Calculated properties

Mg3IrGa3Ge2 [P-62m, no. 189] by LDA (remark: doubtful) -> DOS within ~0.2 eV of EF 0.349 states/eV per atom
PtSi (platinum silicide) [Cmcm, no. 63] by PBEsol -> bulk resistivity at room temperature 19.4 μΩ·cm; vs expt.: PtSi (Pnma): resistivity = 28 μΩ cm
CdIn4P4Se [R3m, no. 160] by PBEsol (remark: without LO-TO splitting) -> maximum zone-center phonon frequency (no LO-TO splitting) 323 cm^-1
MgY3N [Pm-3m, no. 221] by LDA -> DOS within ~0.2 eV of EF 1.005 states/eV per atom, Voigt–Reuss–Hill shear modulus 53.41 GPa, Young's modulus E in the Hill approximation 131.9 GPa, elastic stiffness constant C11 149.2 GPa, elastic stiffness constant C12 49.59 GPa, elastic stiffness constant C44 55.96 GPa
Zr2TiHfO8 [C222, no. 21] by r2SCAN -> wavenumber of the lowest-lying optical phonon at the Brillouin zone centre (negative if imaginary) 96.07 cm^-1
YIn2Sc3O6 [C2/m, no. 12] by PBEsol -> formation energy from the elements -2.12 eV per atom
ScTaAg [P4/nmm, no. 129] by PBEsol -> volume 18.6 A^3/atom
phenacite-type germanium nitride, at 15 gigapascals by r2SCAN -> total (electronic + ionic) dielectric constant 9.5; vs expt.: Ge3N4 (phase not stated): static permittivity = 6.5 (film)